Calculated properties

B2Cr2Si (space group #65) by r²SCAN => Bader volume averaged over Cr sites 8.7 Å3, Bader volume averaged over Si sites 10.7 Å3, Bader volume averaged over B sites 7.8 Å3